{"formula": "TaMoSe2Te2", "sg": "P3m1", "case": "+0.8% biaxial strain in the (0001) plane", "xc": "rVV10", "average DOS within approximately ±0.2 eV of the Fermi level [states/eV per atom]": 0.534, "total energy per atom referenced to zero strain [meV/atom]": 1.493, "average in-plane stress (tensile positive) [GPa]": 1.206}
{"formula": "Ba2O", "sg": "P4/nmm", "xc": "DFT-r2SCAN", "average DOS within approximately ±0.2 eV of the Fermi level [states/eV per atom]": 0.533}
{"formula": "Pd3Cu2", "sg": "R-3m", "case": "at 8 GPa", "xc": "HISS", "average DOS within approximately ±0.2 eV of the Fermi level [states/eV per atom]": 0.412}
{"formula": "Ta5Mo", "sg": "P-3m1", "xc": "SCAN", "average DOS within approximately ±0.2 eV of the Fermi level [states/eV per atom]": 1.112}
{"formula": "YZn5Sb", "sg": "P4/mmm", "xc": "DFT-r2SCAN", "average DOS within approximately ±0.2 eV of the Fermi level [states/eV per atom]": 0.424}
{"formula": "SrPdP", "sg": "I4_1md", "case": "-1% uniaxial strain along [100]", "xc": "MS2", "average DOS within approximately ±0.2 eV of the Fermi level [states/eV per atom]": 0.416, "total energy per atom referenced to zero strain [meV/atom]": 0.699, "longitudinal stress in uniaxial tension (+) or compression (−) [GPa]": -0.878}
{"formula": "Co2FeGa", "sg": "P4/mmm", "xc": "TM", "average DOS within approximately ±0.2 eV of the Fermi level [states/eV per atom]": 0.349, "mean magnitude of the group velocity on the Fermi surface [10⁵ m/s]": 4.323, "spin polarization near EF [%]": 36.65, "largest on-site spin moment [μ_B]": 2.766}
{"formula": "Ca2RhAgGa", "sg": "Imm2", "case": "on the lattice of Ca2RhCuGa", "xc": "AM05", "average DOS within approximately ±0.2 eV of the Fermi level [states/eV per atom]": 0.473}
{"formula": "Ti2InC", "sg": "P6_3/mmc", "case": "-1.5% uniaxial strain along [0001]", "xc": "DFT-HSE06", "average DOS within approximately ±0.2 eV of the Fermi level [states/eV per atom]": 0.221, "total energy per atom referenced to zero strain [meV/atom]": 2.873, "longitudinal stress in uniaxial tension (+) or compression (−) [GPa]": -4.066}
{"formula": "Sc2AsSe", "sg": "R-3m", "xc": "DFT-r2SCAN", "average DOS within approximately ±0.2 eV of the Fermi level [states/eV per atom]": 0.415, "mean magnitude of the group velocity on the Fermi surface [10⁵ m/s]": 5.638, "isotropically averaged Drude plasma energy [eV]": 4.570, "ab-plane unscreened plasma frequency [eV]": 4.785, "unscreened plasma frequency along c [eV]": 4.105, "direction-averaged resistivity scaling figure of merit (ρ0λ) [10⁻¹⁶ Ω m²]": 15.13}
{"formula": "V4InZnC2", "sg": "P-6m2", "xc": "BEEF-vdW", "average DOS within approximately ±0.2 eV of the Fermi level [states/eV per atom]": 0.542}
{"formula": "NbZrN", "sg": "P4/nmm", "xc": "AM05", "average DOS within approximately ±0.2 eV of the Fermi level [states/eV per atom]": 0.691}
{"formula": "L12 TiCo3", "sg": "Pm-3m", "case": "-0.75% biaxial strain in the (001) plane", "xc": "rSCAN", "remark": "doubtful", "average DOS within approximately ±0.2 eV of the Fermi level [states/eV per atom]": 0.841, "mean magnitude of the group velocity on the Fermi surface [10⁵ m/s]": 2.803, "spin polarization near EF [%]": -91.67, "largest on-site spin moment [μ_B]": 1.291}
{"formula": "tetragonal Heusler FeRh2Sb", "xc": "DFT-r2SCAN", "average DOS within approximately ±0.2 eV of the Fermi level [states/eV per atom]": 0.531, "mean magnitude of the group velocity on the Fermi surface [10⁵ m/s]": 4.211, "spin polarization near EF [%]": -42.61, "largest on-site spin moment [μ_B]": 3.223}
{"formula": "IrPtCu", "sg": "P4/nmm", "xc": "optB88-vdW", "average DOS within approximately ±0.2 eV of the Fermi level [states/eV per atom]": 0.687}
{"formula": "Sc2HfC2", "sg": "Immm", "xc": "DFT-r2SCAN", "average DOS within approximately ±0.2 eV of the Fermi level [states/eV per atom]": 0.315}